rev-vdW-DF2 predicts that the reaction Ru(PhEt)(chd)* → Ru(cyclo[C(CHCH3)CHCHCHCHCH])(chd)* + H* on Ru(0001) precovered with 7.5 CO per nm² (1.59 nm² cell, PhEt: ethylbenzene, chd: 1,3-cyclohexadiene) (remark: this method missed its lab check on clean surfaces' barriers; the barrier may be too high, as the path starts above the reactants' lowest state; any barrier to entering the layer is left out) has an ETS − E(gas-phase reactant) of -1.49 eV.